Simulation summary

When N on O's site in amorphous In-Ga-Zn oxide (In:Ga:Zn = 4:2:3) (at an O site originally bonded to Zn at 2.08 Å, In at 2.11 Å, In at 2.18 Å, In at 2.21 Å) is calculated with HISS (remark: a learned potential made the glass; not checked against measurements, and a related check on crystals missed; a single hole may be bound too weakly; one site in one model), the transition level below conduction band (+1/0) is 1.37 eV, the transition level below conduction band (0/-1) is 0.96 eV, the transition level above valence band (+1/0) is 1.64 eV and the transition level above valence band (0/-1) is 2.06 eV.
We ran HISS on nitrogen substituting for oxygen in amorphous indium zinc oxide with In:Zn = 5:1 (at an O site originally bonded to In at 2.08 Å, In at 2.13 Å, In at 2.17 Å, In at 2.27 Å) (remark: a learned potential made the glass; not checked against measurements, and a related check on crystals missed; one site in one model) and found that its transition level below conduction band (+1/-1) is 1.03 eV and its transition level above valence band (+1/-1) is 1.61 eV.
We ran HSE06 hybrid DFT on an O-O dimer formed by self-trapped holes (peroxide, defect charge +2) in an amorphous oxide with cation ratio In:Ga:Zn = 3:1:2 (on atoms within a few Å of an O site at the top of the valence band, originally bonded to Zn at 1.93 Å, Zn at 1.95 Å, Zn at 2.12 Å, In at 2.22 Å) (remark: a learned potential made the glass; not checked against measurements, and a related check on crystals missed; one site in one model) and found that its transition level below conduction band (+2/0) is 1.35 eV and its transition level above valence band (+2/0) is 0.84 eV.
We ran HISS on a substitutional fluorine impurity (F_O) in low-density (4.75 g cm⁻³) amorphous InGaZnO₄ (at an O site originally bonded to Ga at 1.83 Å, Ga at 1.85 Å, Zn at 1.90 Å) (remark: a learned potential made the glass; not checked against measurements; one site in one model) and found that its transition level below conduction band (+1/-1) is -0.15 eV.
We ran HSE06 hybrid DFT on an O₂_i molecule in a-In-Ga-Zn-O at an In:Ga:Zn atomic ratio of 5:1:3 (at a site beside a void where it rests at charge 0 as a triplet O2 molecule, with O bonded to Zn at 2.47 Å, In at 2.64 Å, and O bonded to Zn at 2.40 Å) (remark: a learned potential made the glass; not checked against measurements, and a related check on crystals missed; one site in one model) and found that its transition level below conduction band (0/-2) is 0.68 eV.
We ran HSE06 (relaxed in HSE06) on an O₂_i molecule in a-In-Ga-Zn-O at an In:Ga:Zn atomic ratio of 1:1:2 (at a site beside a void where it rests at charge 0 as a triplet O2 molecule, with O bonded to no metal, and O bonded to no metal) (remark: a learned potential made the glass; not checked against measurements, and a related check on crystals missed; one site in one model) and found that its transition level below conduction band (0/-2) is 0.37 eV, its transition level below conduction band (0/-1) is 0.61 eV and its transition level below conduction band (-1/-2) is 0.12 eV.
We ran HSE06 hybrid DFT on a-InGaZnO (In:Ga:Zn = 2:1:2) with one O atom replaced by F (at an O site originally bonded to Zn at 1.93 Å, Zn at 1.93 Å, In at 2.16 Å, In at 2.22 Å) (remark: a learned potential made the glass; not checked against measurements; one site in one model; includes a lasting rearrangement of the glass) and found that its transition level below conduction band (+1/-1) is -0.90 eV.
When Nb_B defect in a freestanding h-BN monolayer is calculated with dielectric-dependent range-separated hybrid r2SCAN (remark: the conduction band edge is a weakly bound state; such values missed their lab check), the transition level below conduction band (+2/+1) is 8.00 eV, the transition level below conduction band (+1/0) is 4.72 eV and the transition level below conduction band (0/-1) is 1.84 eV.
When an O₂_i molecule in a-In-Ga-Zn-O at an In:Ga:Zn atomic ratio of 1:2:1 (at a site beside a void where it rests at charge 0 as a triplet O2 molecule, with O bonded to In at 2.59 Å, and O bonded to In at 2.45 Å) is calculated with HSE06 (relaxed in HSE06) (remark: a learned potential made the glass; not checked against measurements, and a related check on crystals missed; one site in one model), the transition level below conduction band (0/-2) is 0.96 eV.
We ran HSE06 hybrid DFT on interstitial O in amorphous In-Ga-Zn oxide (In:Ga:Zn = 3:1:1) (at a site where it rests at charge 0 as a peroxide ion, with O bonded to Ga at 2.08 Å, In at 2.11 Å, and O bonded to In at 2.18 Å, In at 2.24 Å, In at 2.43 Å) (remark: a learned potential made the glass; not checked against measurements, and a related check on crystals missed; a single hole may be bound too weakly; one site in one model; a lower form of another sort isn't counted) and found that its transition level below conduction band (0/-1) is 0.69 eV, its transition level below conduction band (-1/-2) is 1.18 eV, its transition level above valence band (0/-1) is 1.64 eV and its transition level above valence band (-1/-2) is 1.14 eV.
When a-InGaZnO (In:Ga:Zn = 2:1:1) with one O atom replaced by N (at an O site originally bonded to In at 2.02 Å, In at 2.06 Å, In at 2.12 Å) is calculated with HSE06 (relaxed in HSE06) (remark: a learned potential made the glass; not checked against measurements, and a related check on crystals missed; the RPA puts such levels lower in energy; one site in one model), the transition level below conduction band (+1/-1) is 0.51 eV.
When a-InGaZnO (In:Ga:Zn = 2:3:1) with one O atom replaced by N (at an O site originally bonded to Ga at 1.86 Å, In at 2.05 Å, Ga at 2.23 Å) is calculated with HSE06 (relaxed in HSE06) (remark: a learned potential made the glass; not checked against measurements, and a related check on crystals missed; one site in one model; may include the glass's own relaxation), the transition level below conduction band (+1/0) is 0.63 eV, the transition level below conduction band (0/-1) is 1.17 eV, the transition level above valence band (+1/-1) is 1.89 eV, the transition level above valence band (+1/0) is 2.16 eV and the transition level above valence band (0/-1) is 1.62 eV.
We ran HSE06 hybrid DFT on interstitial H in amorphous In-Ga-Zn oxide (In:Ga:Zn = 1:3:2) (168-atom sample no. 7) (remark: a learned potential made the glass; not checked against measurements; the RPA puts such levels lower in energy) and found that its transition level below conduction band (+1/-1, between each charge's most stable site, counting only the hydride at -1) is -0.39 eV and its transition level below conduction band (+1/-1, between each charge's most stable site) is -0.15 eV.
When oxygen interstitial (O_i) in a-In-Ga-Zn-O with In:Ga:Zn = 5:1:6 (at a site where it rests at charge 0 as a peroxide ion, with O bonded to Zn at 2.05 Å, Zn at 2.16 Å, In at 2.22 Å, and O bonded to Zn at 1.94 Å, Zn at 2.24 Å, In at 2.32 Å, Zn at 2.46 Å) is calculated with HSE06 hybrid DFT (remark: a learned potential made the glass; not checked against measurements, and a related check on crystals missed; a single hole may be bound too weakly; one site in one model), the transition level below conduction band (0/-1) is 0.18 eV, the transition level below conduction band (-1/-2) is 1.18 eV, the transition level above valence band (0/-1) is 1.92 eV and the transition level above valence band (-1/-2) is 0.92 eV.